Simulation summary

Task: estimate the optB88-vdW//rev-vdW-DF2 result for the reaction Ru(acac)* + O* → Ru(CH3C(O)CHC(CH2)O)* + OH* on Ru(10-15) (acac: acetylacetonate) (remark: the same calculation in rev-vdW-DF2 missed its lab check).
Answer: activation barrier with respect to the separately adsorbed reactants 1.51 eV